## C6H10N6O4 in P-1
r2SCAN+rVV10 shifted to the HSE06 gap results
static refractive index n(0): 1.70
clamped-ion dielectric permittivity ε(∞): 2.91
optical constant n at 589 nm: 1.73
long-wavelength birefringence: 0.385
double refraction for 589 nm light: 0.414
Abbe number Vd: 36

## Rb2PtSb2 in Cmcm
r2SCAN+rVV10 shifted to the HSE06 gap results
static refractive index n(0): 3.17
clamped-ion dielectric permittivity ε(∞): 10.0
optical constant n at 589 nm: 3.53
long-wavelength birefringence: 0.595
double refraction for 589 nm light: 1.260
threshold energy for direct absorption of 1 per micrometer: 1.27 eV

## MnNa2RbH6 in P21/c
r2SCAN shifted to the HSE06 gap results
static refractive index n(0): 1.76
clamped-ion dielectric permittivity ε(∞): 3.10
optical constant n at 589 nm: 1.82
long-wavelength birefringence: 0.025
double refraction for 589 nm light: 0.037
threshold energy for direct absorption of 1 per micrometer: 2.77 eV

## RbNbAs2O8 in C2/m
r2SCAN shifted to the HSE06 gap results
static refractive index n(0): 1.77
clamped-ion dielectric permittivity ε(∞): 3.14
optical constant n at 589 nm: 1.81
long-wavelength birefringence: 0.033
double refraction for 589 nm light: 0.035
Abbe number Vd: 28

## AgLaTe2 in P21/c
r2SCAN+rVV10 shifted to the HSE06 gap results
static refractive index n(0): 2.94
clamped-ion dielectric permittivity ε(∞): 8.64
optical constant n at 589 nm: 3.72
long-wavelength birefringence: 0.130
double refraction for 589 nm light: 0.534
threshold energy for direct absorption of 1 per micrometer: 2.10 eV

## Mo2FeFrO8 in P-3
r2SCAN+U shifted to the HSE06 gap results
static refractive index n(0): 1.89
clamped-ion dielectric permittivity ε(∞): 3.56
optical constant n at 589 nm: 1.94
long-wavelength birefringence: 0.008
double refraction for 589 nm light: 0.006
Abbe number Vd: 22

## K3As2Br9 in P-3m1
r2SCAN+rVV10 shifted to the HSE06 gap results
static refractive index n(0): 2.26
clamped-ion dielectric permittivity ε(∞): 5.11
optical constant n at 589 nm: 2.53
long-wavelength birefringence: 0.016
double refraction for 589 nm light: 0.047
threshold energy for direct absorption of 1 per micrometer: 2.47 eV

## PuNa2CsI6 in R3
r2SCAN+rVV10 shifted to the HSE06 gap results
static refractive index n(0): 1.81
clamped-ion dielectric permittivity ε(∞): 3.28
optical constant n at 589 nm: 1.86
long-wavelength birefringence: 0.010
double refraction for 589 nm light: 0.012
Abbe number Vd: 25

## orthorhombic InGdO3
r2SCAN shifted to the HSE06 gap results
static refractive index n(0): 2.03
clamped-ion dielectric permittivity ε(∞): 4.14
optical constant n at 589 nm: 2.08
long-wavelength birefringence: 0.041
double refraction for 589 nm light: 0.042
Abbe number Vd: 36

## perovskite PbCaO3
r2SCAN shifted to the HSE06 gap results
static refractive index n(0): 2.27
clamped-ion dielectric permittivity ε(∞): 5.17
optical constant n at 589 nm: 2.62
long-wavelength birefringence: 0.011
double refraction for 589 nm light: 0.237
threshold energy for direct absorption of 1 per micrometer: 2.10 eV

## C8H14K2O12 in P21/c
r2SCAN+rVV10 shifted to the HSE06 gap results
static refractive index n(0): 1.56
clamped-ion dielectric permittivity ε(∞): 2.42
optical constant n at 589 nm: 1.57
long-wavelength birefringence: 0.134
double refraction for 589 nm light: 0.141
Abbe number Vd: 62

## PdBr2 in C2/c
r2SCAN+rVV10 shifted to the HSE06 gap results
static refractive index n(0): 2.40
clamped-ion dielectric permittivity ε(∞): 5.76
optical constant n at 589 nm: 2.71
long-wavelength birefringence: 0.618
double refraction for 589 nm light: 0.898
threshold energy for direct absorption of 1 per micrometer: 2.40 eV

## Sr2SnO8H8 in P21/c
r2SCAN shifted to the HSE06 gap results
static refractive index n(0): 1.64
clamped-ion dielectric permittivity ε(∞): 2.69
optical constant n at 589 nm: 1.65
long-wavelength birefringence: 0.016
double refraction for 589 nm light: 0.016
Abbe number Vd: 62

## LaRbCs2Cl6 in C2/m
r2SCAN+rVV10 shifted to the HSE06 gap results
static refractive index n(0): 1.60
clamped-ion dielectric permittivity ε(∞): 2.56
optical constant n at 589 nm: 1.62
long-wavelength birefringence: 0.010
double refraction for 589 nm light: 0.011
Abbe number Vd: 46

## KSbPo2 in C2/c
r2SCAN shifted to the HSE06 gap + SOC results
static refractive index n(0): 3.72
clamped-ion dielectric permittivity ε(∞): 13.9
optical constant n at 589 nm: 3.04
long-wavelength birefringence: 1.451
double refraction for 589 nm light: 0.655
threshold energy for direct absorption of 1 per micrometer: 0.75 eV

## MgCu2F6 in Pnnm
r2SCAN shifted to the HSE06 gap results
static refractive index n(0): 1.49
clamped-ion dielectric permittivity ε(∞): 2.21
optical constant n at 589 nm: 1.50
long-wavelength birefringence: 0.034
double refraction for 589 nm light: 0.033
Abbe number Vd: 43

## BiCo2GaS6 in P21/m
r2SCAN shifted to the HSE06 gap results
static refractive index n(0): 3.38
clamped-ion dielectric permittivity ε(∞): 11.5
optical constant n at 589 nm: 4.48
long-wavelength birefringence: 0.260
double refraction for 589 nm light: 0.902
threshold energy for direct absorption of 1 per micrometer: 1.68 eV

## C18H8B2N4S4 in P-1
r2SCAN+rVV10 shifted to the HSE06 gap results
static refractive index n(0): 2.10
clamped-ion dielectric permittivity ε(∞): 4.41
long-wavelength birefringence: 0.466
double refraction for 589 nm light: 1.407
threshold energy for direct absorption of 1 per micrometer: 1.75 eV
calculated onset energy in excess of the band gap Eg: 0.15 eV

## K3NaTe2 in Ibam
r2SCAN+rVV10 shifted to the HSE06 gap results
static refractive index n(0): 2.01
clamped-ion dielectric permittivity ε(∞): 4.02
optical constant n at 589 nm: 2.15
long-wavelength birefringence: 0.023
double refraction for 589 nm light: 0.024
Abbe number Vd: 8.4

## CoSb2O3I2 in P-1
r2SCAN+U+rVV10 shifted to the HSE06 gap results
static refractive index n(0): 2.33
clamped-ion dielectric permittivity ε(∞): 5.43
optical constant n at 589 nm: 2.49
long-wavelength birefringence: 0.262
double refraction for 589 nm light: 0.359
Abbe number Vd: 10

## V3LiO6 in P1
r2SCAN+U shifted to the HSE06 gap results
static refractive index n(0): 2.48
clamped-ion dielectric permittivity ε(∞): 6.16
optical constant n at 589 nm: 2.85
long-wavelength birefringence: 0.360
double refraction for 589 nm light: 0.667
threshold energy for direct absorption of 1 per micrometer: 2.32 eV

## SnFeZnLaO6 in Pc
r2SCAN+U shifted to the HSE06 gap results
static refractive index n(0): 2.08
clamped-ion dielectric permittivity ε(∞): 4.31
optical constant n at 589 nm: 2.14
long-wavelength birefringence: 0.040
double refraction for 589 nm light: 0.044
Abbe number Vd: 23

## NiZnCaF6 in P42nm
r2SCAN+U shifted to the HSE06 gap results
static refractive index n(0): 1.49
clamped-ion dielectric permittivity ε(∞): 2.23
optical constant n at 589 nm: 1.50
long-wavelength birefringence: 0.025
double refraction for 589 nm light: 0.025
Abbe number Vd: 78

## K2Co3(SO4)3(OH)2·2H2O in Cmc21
r2SCAN+U shifted to the HSE06 gap results
static refractive index n(0): 1.62
clamped-ion dielectric permittivity ε(∞): 2.61
optical constant n at 589 nm: 1.63
long-wavelength birefringence: 0.012
double refraction for 589 nm light: 0.013
Abbe number Vd: 66